{"formula": "gaseous In3(C2H6Sb)3(Me)6 in the saturated vapor over solid In3(C2H6Sb)3(Me)6 (C2H6Sb has SMILES [CH3][Sb-][CH3])", "case": "molecular crystal, space group P21/c, Z = 4 in the primitive cell", "xc": "PBE0-D4//rev-vdW-DF2", "remark": "the same calculation in rev-vdW-DF2 missed its lab check on differences between like compounds; melting and decomposition are ignored; this method overstates metal-organics' vapor pressures, on average over tenfold; a very soft mode may overstate the entropy and pressure", "yi at T_sat(1 Torr)": 1}
{"formula": "a-MoO3 with 4.1 OH/nm² (Mo native oxide model)", "case": "reaction butanal → C4H7O* + H* (by C-H scission), surface cell area 1.46 nm², p = 10 Pa", "xc": "transition-state theory on optB88-vdW//r2SCAN+rVV10", "remark": "r2SCAN+rVV10 missed its lab check on sticking probabilities; from a constrained structure, not a true saddle; its electronic state is in doubt; one patch of a glass that a learned potential made; other bonds change too; the product can fall back, so it assumes a further step that takes 1 s; with estimated vibrations", "log10 of the net rate per site in s⁻¹ at 150 °C, ignoring competing reactions": -16.3, "log10 of the net rate per site in s⁻¹ at 250 °C, ignoring competing reactions": -13.4, "log10 of the net rate per site in s⁻¹ at 350 °C, ignoring competing reactions": -11.8, "log10 of the net rate per site in s⁻¹ at 450 °C, ignoring competing reactions": -11.8}
{"formula": "gas-phase dissociative ionization e⁻ + SnCl2(NMe2) → SnCl2 + NMe2⁺ + 2 e⁻", "xc": "ωB97M-V//ωB97X-D3(BJ)", "remark": "not checked against measurements; a ground state's spin is unsure; the ion is taken intact, though it has a lower isomer", "thermodynamic energy threshold E_thr at 0 K [eV]": 9.85}
{"formula": "InGaZnO4 in a low-density amorphous state at 4.75 g/cm³", "case": "Zn atom (bonded to 4 O; 3.40 Å from the defect) at interstitial H (charge +1; as a hydroxyl; nearest metals Ga at 2.4 Å, In at 2.6 Å, Zn at 2.8 Å, Ga at 3.2 Å and Zn at 3.3 Å)", "xc": "HSE06 on r2SCAN geometries", "remark": "such values missed their lab check; a learned potential made the glass", "⁶⁷Zn C_Q [MHz]": 14.0}